Computed values

1. SrLi4Se2Br2 (P4/mmm): PW91 effective mass of electrons 0.62 m0